When rhombohedral Ti<sub>4</sub>V<sub>2</sub>Mo intermetallic in R-3m is calculated with r²SCAN, the mean Bader charge on titanium atoms is 0.74 e, the mean Bader charge on vanadium atoms is -0.45 e and the mean Bader charge on molybdenum atoms is -2.08 e.
When orthorhombic V<sub>12</sub>Sn<sub>3</sub>As (vanadium tin arsenide) in Pmmm is calculated with r²SCAN, the mean Bader charge on vanadium atoms is 0.43 e, the mean Bader charge on tin atoms is -1.24 e and the mean Bader charge on arsenic atoms is -1.45 e.
We ran r²SCAN+rVV10 on MgSe in P63/m and found that its mean Bader charge on magnesium atoms is 1.66 e and its mean Bader charge on selenium atoms is -1.66 e.
We ran r²SCAN on orthorhombic Nb<sub>4</sub>Sn<sub>2</sub>C (niobium tin carbide) in Pbam and found that its mean Bader charge on niobium atoms is 0.86 e, its mean Bader charge on tin atoms is -0.77 e and its mean Bader charge on carbon atoms is -1.91 e.
When β-MnS is calculated with r²SCAN, the mean Bader charge on manganese atoms is 1.22 e and the mean Bader charge on sulfur atoms is -1.22 e.
We ran r²SCAN on tetragonal DyIrSi<sub>3</sub> (dysprosium iridium silicide) in I4mm and found that its mean Bader charge on dysprosium atoms is 1.69 e, its mean Bader charge on iridium atoms is -2.72 e and its mean Bader charge on silicon atoms is 0.34 e.
We ran r²SCAN on hexagonal Ni<sub>2</sub>SnGe (nickel tin germanide) in P-6m2 and found that its mean Bader charge on nickel atoms is -0.32 e, its mean Bader charge on tin atoms is 0.53 e and its mean Bader charge on germanium atoms is 0.11 e.
We ran r²SCAN on hexagonal V<sub>2</sub>N and found that its mean Bader charge on vanadium atoms is 0.89 e and its mean Bader charge on nitrogen atoms is -1.78 e.